Fe8Co3Ni (C2/m)
functional: PBEsol
volumetric mass density: 8.534 g/cm^3
mean nearest-neighbor separation: 2.423 angstrom
cell parameter a: 7.914 angstrom
lattice parameter b: 7.911 angstrom
c lattice constant: 4.680 angstrom
conventional unit cell angle β: 115.0 °

Pb<sub>3</sub>ZnS<sub>3</sub>Te (Pm, no. 6)
functional: r²SCAN
volumetric mass density: 5.856 g/cm^3
mean nearest-neighbor separation: 2.586 angstrom
cell parameter a: 6.410 angstrom
lattice parameter b: 4.457 angstrom
c lattice constant: 9.055 angstrom
conventional unit cell angle β: 93.48 °